compound, system, method, remark, result
a-SiO2 with a surface OH coverage of 4.1 per nm², "bis(ethylbenzene)molybdenum adsorbed on a full inhibitor layer of (dimethylamino)trimethylsilane (bound by SiMe3(NMe2) + H* → SiC3H9* + C2H7N; 2.8 per nm²), lateral cell area: 1.45 nm²", r²SCAN+rVV10, one patch of a glass that a learned potential made; the slab has a lower form, "shortest H–O distance between the molecule and the surface (H in the molecule, O in the surface) 2.50 angstrom; elevation of the precursor's Mo above the highest non-hydrogen atom of the undisturbed layer 1.8 angstrom; net Bader charge of the adsorbed molecule 0.01 e"
amorphous InGaZnO4 of low density (5.53 g/cm³), "O atom (bonded to 4 In; to 3 In and 1 Ga without the defect; 2.97 Å from the defect) at interstitial H (charge -1; as H on metal; nearest metals In at 1.7 Å, Zn at 2.7 Å, In at 2.7 Å, Zn at 3.9 Å and Ga at 3.9 Å)", LAK on r²SCAN geometries, such values missed their lab check; a learned potential made the glass; usually not the lowest form at this charge; includes a lasting rearrangement of the glass, ¹⁷O QCC (C_Q) -3.28 MHz